## SnAl4O7 (Pmn2_1), phosphorus dopant on an oxygen site (P(O)) (site 4 of 4), 1 in 28
r2SCAN meta-GGA results
total spin moment m_s of the cell: 1 μ_B
largest on-site spin moment: 0.424 μ_B

## Ba2La2CoTe2O12 (R-3), neutral lanthanum vacancy (V(La)), 38-atom cell
r2SCAN meta-GGA results
remark: doubtful: the run may have ended in a false, metastable or unconverged electronic or spin state
total spin moment m_s of the cell: 9 μ_B
largest on-site spin moment: 3.090 μ_B

## Mn7RuN8 (Fmmm), close pair
HSEsol results
remark: not the ground state
total spin moment m_s of the cell: 54 μ_B
largest on-site spin moment: 3.736 μ_B

## Ba3SrNb2O9 (P-3m1), Sn substituting for Nb, 1 in 4
DFT-LDA results
total spin moment m_s of the cell: 0.984 μ_B
largest on-site spin moment: 0.298 μ_B

## Sc3CoAu2 (P4/mmm), Zn substituting for Au, 5.56% Zn
N12 results
remark: doubtful
total spin moment m_s of the cell: 4.043 μ_B

## Na2CaZn2O4 (C2/m), gold dopant on a zinc site (Au(Zn)), 1 in 6
PBEsol+D3(BJ) results
total spin moment m_s of the cell: 1 μ_B
largest on-site spin moment: 0.250 μ_B

## Cr4VTe8 (P-3m1), Bi substituting for Te (3-fold site), 1 in 16
MS-B86bl results
remark: doubtful
total spin moment m_s of the cell: 27.9 μ_B

## Ca2BiSbO6 (R-3), tungsten dopant on an antimony site (W(Sb)), 1 in 4
vdW-DF-cx results
total spin moment m_s of the cell: 1 μ_B
largest on-site spin moment: 0.496 μ_B